Calculated properties

When CrAl10 [Fd-3m] is calculated with r2SCAN, the d(log moment)/d(log volume) is 5.61 and the bulk modulus under hydrostatic loading is 87.0 GPa.
We ran r²SCAN+U on Ba2FePtO6 [Fm-3m, cubic] and found that its d(log moment)/d(log volume) is 0.03 and its bulk modulus under hydrostatic loading is 162 GPa.